{"compound": "ordered Si0.25Ge0.75C", "space_group": "#221", "method": "r2SCAN+rVV10", "remark": "doubtful", "electronic density of states near the Fermi level (within about 0.4 eV) [states/eV per atom]": 0.274}
{"compound": "rhombohedral antimony", "method": "DFT (PBE)", "remark": "doubtful", "electronic density of states near the Fermi level (within about 0.4 eV) [states/eV per atom]": 0.201}
{"compound": "HfPtSe3Te", "space_group": "#156", "system": "Se-site P (site 2 of 3), -1% equibiaxial strain parallel to (0001), P doping level 16.7%", "method": "PBE+D3(BJ)", "electronic density of states near the Fermi level (within about 0.4 eV) [states/eV per atom]": 0.306}
{"compound": "fluorite-type cobalt disilicide", "space_group": "#225", "system": "neutral Co vacancy defect, supercell of 24 atoms", "method": "DFT-LDA", "electronic density of states near the Fermi level (within about 0.4 eV) [states/eV per atom]": 0.332}
{"compound": "Pt3PdSi2", "space_group": "C222", "method": "r2SCAN meta-GGA", "electronic density of states near the Fermi level (within about 0.4 eV) [states/eV per atom]": 0.286}
{"compound": "PtSSe", "space_group": "#12", "method": "r2SCAN+rVV10", "remark": "doubtful: the average over energy may be far from the value at the Fermi level itself, and can even change the other way", "electronic density of states near the Fermi level (within about 0.4 eV) [states/eV per atom]": 0.077}
{"compound": "niobium metal (Nb)", "system": "substitutional Ti, site fraction 1/32", "method": "DFT (PBE)", "electronic density of states near the Fermi level (within about 0.4 eV) [states/eV per atom]": 1.415}
{"compound": "ZrMoS4", "space_group": "#187", "method": "optB86b-vdW", "electronic density of states near the Fermi level (within about 0.4 eV) [states/eV per atom]": 0.198}